1. SrY2O2 (I4/mmm): r2SCAN+rVV10 ρ_calc 3.58 g/cc, energy above the convex hull of competing phases 79 meV atom⁻¹, E_coh per atom 5.80 eV atom⁻¹, electronic density of states at the Fermi level N(E_F) 0.39 per eV per atom
2. Er3Ni6Sn5 (Immm): DFT (r2SCAN) (remark: 4f levels left out) theoretical energy gap 0.0 eV
3. Mg2SnSiP4 (I-4): DFT (r2SCAN) bulk elastic modulus 70 GPa
4. AgAlSnS4 (Imma): r2SCANh theoretical lowest direct bandgap 1.50 eV, ρ_calc 4.41 g/cc, energy above the convex hull of competing phases 20 meV atom⁻¹